We ran r2SCAN+rVV10 on the reaction MoCl5 → MoCl4* + Cl* at a full inhibitor layer of benzaldehyde (bound by benzaldehyde → C7H5O* + ½ H2; 2.0 per nm²), less one molecule per cell, on clean W(110) surface (cell footprint 1.48 nm²) and found that its Bader charge of the reacting W atom at the transition state is 0.28 e, its Bader charge of the reacting Mo atom at the transition state is 1.08 e and its Bader charge of the reacting Cl atom at the transition state is -0.60 e.